Crystal	Space group	Method	Formation energy [eV per atom]	lab value
monoclinic perovskite bismuth scandate	-	r2SCAN+rVV10	-2.61	-
ZnSiAs2 (zinc silicon arsenide)	Pna21	r²SCAN	-0.27	ZnSiAs2 (I-42d): formation enthalpy -92.9 kJ/mol, or -0.241 eV/atom